Calculated properties

CaInO2Cl in C2/m was studied in DFT (r2SCAN), where its conduction-band effective mass equals 0.42 m0.
AlB4N4P in Cm was studied in DFT (r2SCAN), where its conduction-band effective mass equals 0.37 m0.